Simulation summary

TaScO4 [Pc, No. 7], P = 12 GPa | DFT (PBEsol) | CBM effective mass 1.56 m₀
4H-Ge, +0.75% isotropic strain within the (0001) plane | PBE0 (remark: doubtful: the step to a band edge, which was taken from another method's bands, may not hold here) | computed Eg^dir 0.460 eV
ZnSiN2 [P3m1, No. 156], +1.5% biaxial strain parallel to (0001), zero out-of-plane strain | GW (G0W0@PBE) | computed energy band gap 1.76 eV
SnSSe, sheet, +2.4% biaxial strain in its plane | rev-vdW-DF2 (remark: without LO-TO splitting) | ω_max(Γ) 296 cm^-1
Al3In2P2As3 [Cm, No. 8], ε_[001] = +1.6%, uniaxial | PET-OMAD-S (machine-learned potential) | elastic strain energy 1.938 meV atom⁻¹ | σ (uniaxial, tension positive) 1.667 GPa
elpasolite LuLiCs2Cl6 | DFT (PBEsol) | computed energy band gap 5.20 eV
SnRu3YSi [P-6m2, No. 187], +1.2% isotropic strain within the (0001) plane | DFT (PBE) | net magnetization 0.09 μB per atom
SrCu4As2 [R-3m] | AM05 | electronic DOS in a window of about ±0.2 eV centered on the Fermi energy 0.245 states/eV per atom
Mo3WN2 [Imm2, No. 44] | DFT (PBEsol) | largest W–ligand distance in the first coordination shell 2.105 Å
W3MoSe3Te5 [Pm], +0.8% uniaxial strain along [010] | r2SCAN meta-GGA | electronic DOS in a window of about ±0.4 eV centered on the Fermi energy 0.222 states/eV per atom
Pb2ZrHfO6 [P4mm] | DFT (PBEsol) | CBM effective mass 0.32 m₀
InAl5Te3Se3, nanosheet, biaxial strain ε∥ = +1% | DFT-LDA | CBM effective mass 0.29 m₀
EuAu3Al7 [R-3c] | PBE+U | largest local magnetic moment (spin contribution) 6.710 μB
Ba3SrTi2O8 [Amm2] | DFT (PBE) (remark: doubtful) | CBM effective mass 0.66 m₀
TiTaSi2 [P21/m, No. 11] | DFT (PBEsol) | electronic DOS in a window of about ±0.2 eV centered on the Fermi energy 0.530 states/eV per atom
Au2Si [P63/mmc] | DFT (PBE) | electronic DOS in a window of about ±0.2 eV centered on the Fermi energy 0.283 states/eV per atom
NiCoSi2 [P4/mmm, No. 123], -1.2% isotropic strain within the (100) plane | DFT (PBEsol) | V/N 10.6 Å^3/atom
Sn3ZnO4 [P4mm, No. 99] | DFT-LDA | CBM effective mass 0.43 m₀
SnSiO4 [Cmmm, No. 65], same cell size and shape as TiSiO4 | WC | computed energy band gap 2.72 eV
Fe2Ba2OS2F2 [I4/mmm, No. 139], ε_[001] = -3.6%, uniaxial | DFT (PBE) | largest local magnetic moment (spin contribution) 3.493 μB
Mo4WTa3N4 [P4mm, No. 99], +1.5% isotropic strain within the (001) plane | r2SCAN meta-GGA | electronic DOS in a window of about ±0.4 eV centered on the Fermi energy 0.310 states/eV per atom
Al8CuPtIr2 [C222, No. 21] | MACE-MPA-0 (machine-learned potential) | lowest ω_opt(Γ) (< 0 if imaginary) 55.04 cm^-1
ZrSi2N4 [Pm, No. 6], ε = -3.6% along [010], all other strain components zero | GFN1-xTB (tight binding) (remark: doubtful) | orientationally averaged effective hole mass (harmonic average) 1.914 m₀
Fe4N [R-3m] | DFT-LDA (remark: doubtful: it includes the strain energy of another functional's geometry) | enthalpy of formation -0.08 eV atom⁻¹; vs experiment: Fe4N (Pm-3m): formation enthalpy -2.6 kcal/mol, or -0.0225 eV/atom (298 K)
InCuF4 [C2/m, No. 12], -2.4% isotropic strain within the (001) plane | PET-OMat-S+D3(BJ) (machine-learned potential) | V/N 13.9 Å^3/atom
KNCO [R3m, No. 160] | DFT (PBEsol) (remark: doubtful) | orientationally averaged effective hole mass (harmonic average) 2.648 m₀
NaInO [P4/mmm, No. 123], +1% biaxial strain parallel to (001), zero out-of-plane strain | r2SCAN meta-GGA | electronic DOS in a window of about ±0.2 eV centered on the Fermi energy 0.200 states/eV per atom
Al4TeSe2S, nanosheet, biaxial strain ε∥ = +6% | DFT (PBE) (remark: doubtful) | E_vac − E_VBM 5.56 eV
WMoS2Se2 [P-6m2, No. 187] | PBE+D3(BJ) | enthalpy of formation -0.81 eV atom⁻¹
3R-AgInO2 | DFT (PBEsol) | lowest ω_opt(Γ) (< 0 if imaginary) 84.21 cm^-1
W2SeO9 [P4/mmm, No. 123] | MACE-MPA-0 (machine-learned potential) | V/N 14.0 Å^3/atom
Sn6CdCaS8 [P-42m, No. 111] | MACE-MPA-0 (machine-learned potential) | lowest ω_opt(Γ) (< 0 if imaginary) -62.74 cm^-1